Crystal	Symmetry	Functional	Remark	Energy of mixing from KSn2Cl5 and CsSn2Cl5 in the I4/mcm structure [meV/atom]
CsKSn4Cl10	I422	DFT-PBE	doubtful: the cell and its end members may not have kept one structure	1.587